Calculated properties

Compound  Space group  Case  Theory  Remark  Electron effective mass m* [mₑ]
InGaAlP3  No. 156  -  DFT (PBE)  -  0.13
CsCu3S2  P-3m1  -4.5% uniaxial strain along [1-100]  r2SCAN+D3(BJ)  doubtful  0.47
BaCaPt3O8  No. 160  -  DFT (PBEsol)  -  1.94
InAl3N4  No. 8  -3% uniaxial deformation along [010]  LAK  -  0.28
LiAg3Cl4  No. 12  ε_biax = +1.5% in the (001) plane  DFT (PBEsol)  -  0.30
Ga4TeSe3  No. 156  -  DFT-LDA  -  0.09
InAlB2N4  No. 156  -  r2SCAN meta-GGA  -  0.52
YScAl4N6  No. 8  ε_biax = -1.5% in the (001) plane  DFT (PBE)  -  0.44
PbSn3O4  No. 8  -  rev-vdW-DF2  -  0.31
SnSi3O8  No. 160  -  vdW-DF-C09  -  0.88
HfSnGeSi3N8  No. 6  P = 6 GPa  LAK  -  0.46
AuCu5I6  P3m1  -  GFN1-xTB (tight binding)  -  0.23
La4Y2O9  No. 12  -2.25% (100) biaxial strain, out-of-plane dimension fixed  RPBE  doubtful  1.57
Ge4P2BrCl  -  sheet, +1.5% uniaxial strain in its plane, at right angles to a shortest lattice vector  DFT (PBEsol)  doubtful  0.61
K4AgAuBi2  No. 12  ε_biax = -0.5% in the (100) plane  DFT (PBE)  -  0.20
Sc2AlGaO6  No. 146  +3.6% (0001) biaxial strain, out-of-plane dimension fixed  DFT-LDA  -  0.52